First-principles data

ZnAlPS in R3m | PBEsol, with HSE06's band energies | share of electron resistivity from LA and TA phonon scattering (nearest 5%): 10 % | momentum relaxation time τ_m of electrons: 46 fs | electron mobility along the highest-mobility axis (full matrix elements): 220 cm2/V·s | magnitude of the Seebeck coefficient at an electron concentration of 10¹⁸ cm⁻³ in that model: 410 μV K⁻¹ | m*_DOS (electrons, HSE06 bands): 0.82 mₑ | μ_e ⊥ c (tetragonal, trigonal or hexagonal): 220 cm2/V·s
Cd2ZnS3 in Imm2 | PBEsol, with HSE06's band energies | share of electron resistivity from LA and TA phonon scattering (nearest 5%): 0.00 % | momentum relaxation time τ_m of electrons: 47 fs | electron mobility along the highest-mobility axis (full matrix elements): 460 cm2/V·s | magnitude of the Seebeck coefficient at an electron concentration of 10¹⁸ cm⁻³ in that model: 240 μV K⁻¹ | m*_DOS (electrons, HSE06 bands): 0.18 mₑ | μ(m*_DOS/m_0)^(3/2) for electrons: 33 cm2/V·s
RbAgO2 in Cmcm | PBEsol, with HSE06's band energies | share of electron resistivity from LA and TA phonon scattering (nearest 5%): 0.00 % | momentum relaxation time τ_m of electrons: 4 fs | electron mobility along the highest-mobility axis (full matrix elements): 9 cm2/V·s | magnitude of the Seebeck coefficient at an electron concentration of 10¹⁸ cm⁻³ in that model: 600 μV K⁻¹ | m*_DOS (electrons, HSE06 bands): 2.96 mₑ | μ(m*_DOS/m_0)^(3/2) for electrons: 24 cm2/V·s
PtS2 in R-3m | PBEsol, with HSE06's band energies | share of electron resistivity from LA and TA phonon scattering (nearest 5%): 35 % | momentum relaxation time τ_m of electrons: 49 fs | electron mobility along the highest-mobility axis (full matrix elements): 180 cm2/V·s | magnitude of the Seebeck coefficient at an electron concentration of 10¹⁸ cm⁻³ in that model: 510 μV K⁻¹ | m*_DOS (electrons, HSE06 bands): 1.90 mₑ | electron mobility perpendicular to the c axis: 180 cm2/V·s
MgGa2SiN4 in I-42m | PBEsol, with HSE06's band energies | share of electron resistivity from LA and TA phonon scattering (nearest 5%): 15 % | momentum relaxation time τ_m of electrons: 120 fs | electron mobility along the highest-mobility axis (full matrix elements): 720 cm2/V·s | magnitude of the Seebeck coefficient at an electron concentration of 10¹⁸ cm⁻³ in that model: 290 μV K⁻¹ | m*_DOS (electrons, HSE06 bands): 0.29 mₑ | μ_e ⊥ c (tetragonal, trigonal or hexagonal): 720 cm2/V·s
ordered Cd0.5Zn0.5Se in P-4m2 | PBEsol, with HSE06's band energies | share of electron resistivity from LA and TA phonon scattering (nearest 5%): 0.00 % | momentum relaxation time τ_m of electrons: 61 fs | electron mobility along the highest-mobility axis (full matrix elements): 840 cm2/V·s | magnitude of the Seebeck coefficient at an electron concentration of 10¹⁸ cm⁻³ in that model: 210 μV K⁻¹ | m*_DOS (electrons, HSE06 bands): 0.12 mₑ | acoustic scattering fraction of the p-type resistivity ρ_ac/ρ (nearest 5%): 5 %
2H-ZnS | PBEsol, with HSE06's band energies | share of electron resistivity from LA and TA phonon scattering (nearest 5%): 0.00 % | momentum relaxation time τ_m of electrons: 52 fs | electron mobility along the highest-mobility axis (full matrix elements): 460 cm2/V·s | magnitude of the Seebeck coefficient at an electron concentration of 10¹⁸ cm⁻³ in that model: 240 μV K⁻¹ | m*_DOS (electrons, HSE06 bands): 0.20 mₑ | μ_e ⊥ c (tetragonal, trigonal or hexagonal): 430 cm2/V·s
Li2MgO2 in P-3m1 | PBEsol, with HSE06's band energies | share of electron resistivity from LA and TA phonon scattering (nearest 5%): 5 % | momentum relaxation time τ_m of electrons: 36 fs | electron mobility along the highest-mobility axis (full matrix elements): 140 cm2/V·s | magnitude of the Seebeck coefficient at an electron concentration of 10¹⁸ cm⁻³ in that model: 360 μV K⁻¹ | m*_DOS (electrons, HSE06 bands): 0.53 mₑ | μ_e ⊥ c (tetragonal, trigonal or hexagonal): 110 cm2/V·s
AgCuAl2Te4 in I-4 | PBEsol, with HSE06's band energies | share of electron resistivity from LA and TA phonon scattering (nearest 5%): 5 % | momentum relaxation time τ_m of electrons: 140 fs | electron mobility along the highest-mobility axis (full matrix elements): 1600 cm2/V·s | magnitude of the Seebeck coefficient at an electron concentration of 10¹⁸ cm⁻³ in that model: 220 μV K⁻¹ | m*_DOS (electrons, HSE06 bands): 0.15 mₑ | μ_e ⊥ c (tetragonal, trigonal or hexagonal): 1600 cm2/V·s
monoclinic Ga2S3 | PBEsol, with HSE06's band energies | share of electron resistivity from LA and TA phonon scattering (nearest 5%): 5 % | momentum relaxation time τ_m of electrons: 27 fs | electron mobility along the highest-mobility axis (full matrix elements): 180 cm2/V·s | magnitude of the Seebeck coefficient at an electron concentration of 10¹⁸ cm⁻³ in that model: 300 μV K⁻¹ | m*_DOS (electrons, HSE06 bands): 0.29 mₑ | μ(m*_DOS/m_0)^(3/2) for electrons: 24 cm2/V·s
ordered In1.5Al0.5O3 in R-3 | PBEsol, with HSE06's band energies | share of electron resistivity from LA and TA phonon scattering (nearest 5%): 0.00 % | momentum relaxation time τ_m of electrons: 59 fs | electron mobility along the highest-mobility axis (full matrix elements): 400 cm2/V·s | magnitude of the Seebeck coefficient at an electron concentration of 10¹⁸ cm⁻³ in that model: 270 μV K⁻¹ | m*_DOS (electrons, HSE06 bands): 0.26 mₑ | acoustic scattering fraction of the p-type resistivity ρ_ac/ρ (nearest 5%): 5 %
Rb6AlSb3 in P21/m | PBEsol, with HSE06's band energies | share of electron resistivity from LA and TA phonon scattering (nearest 5%): 0.00 % | momentum relaxation time τ_m of electrons: 24 fs | electron mobility along the highest-mobility axis (full matrix elements): 210 cm2/V·s | magnitude of the Seebeck coefficient at an electron concentration of 10¹⁸ cm⁻³ in that model: 310 μV K⁻¹ | m*_DOS (electrons, HSE06 bands): 0.23 mₑ | μ(m*_DOS/m_0)^(3/2) for electrons: 19 cm2/V·s
ordered Mg0.5Cd0.5Se in P-4m2 | PBEsol, with HSE06's band energies | share of electron resistivity from LA and TA phonon scattering (nearest 5%): 5 % | momentum relaxation time τ_m of electrons: 39 fs | electron mobility along the highest-mobility axis (full matrix elements): 390 cm2/V·s | magnitude of the Seebeck coefficient at an electron concentration of 10¹⁸ cm⁻³ in that model: 240 μV K⁻¹ | m*_DOS (electrons, HSE06 bands): 0.17 mₑ | μ_e ⊥ c (tetragonal, trigonal or hexagonal): 390 cm2/V·s
KMgP in P4/nmm | PBEsol, with HSE06's band energies | share of electron resistivity from LA and TA phonon scattering (nearest 5%): 0.00 % | momentum relaxation time τ_m of electrons: 28 fs | electron mobility along the highest-mobility axis (full matrix elements): 230 cm2/V·s | magnitude of the Seebeck coefficient at an electron concentration of 10¹⁸ cm⁻³ in that model: 270 μV K⁻¹ | m*_DOS (electrons, HSE06 bands): 0.23 mₑ | μ_e ⊥ c (tetragonal, trigonal or hexagonal): 230 cm2/V·s
YAgTe2 in P-421m | PBEsol, with HSE06's band energies | share of electron resistivity from LA and TA phonon scattering (nearest 5%): 0.00 % | momentum relaxation time τ_m of electrons: 21 fs | electron mobility along the highest-mobility axis (full matrix elements): 120 cm2/V·s | magnitude of the Seebeck coefficient at an electron concentration of 10¹⁸ cm⁻³ in that model: 420 μV K⁻¹ | m*_DOS (electrons, HSE06 bands): 0.73 mₑ | acoustic scattering fraction of the p-type resistivity ρ_ac/ρ (nearest 5%): 5 %
AgZn2InS4 in I-42m | PBEsol, with HSE06's band energies | share of electron resistivity from LA and TA phonon scattering (nearest 5%): 0.00 % | momentum relaxation time τ_m of electrons: 55 fs | electron mobility along the highest-mobility axis (full matrix elements): 500 cm2/V·s | magnitude of the Seebeck coefficient at an electron concentration of 10¹⁸ cm⁻³ in that model: 240 μV K⁻¹ | m*_DOS (electrons, HSE06 bands): 0.19 mₑ | μ_e ⊥ c (tetragonal, trigonal or hexagonal): 500 cm2/V·s